Computed values

Ga1 Pd5 Y1 (space group #123), Ga$_{i}^{0}$, periodic cell with 28 atoms by optB88-vdW => density of states within about 0.4 eV of the Fermi level 0.232 states/eV per atom
Hf2 N3 Zr2 (space group #8) by PBEsol => density of states within about 0.4 eV of the Fermi level 0.438 states/eV per atom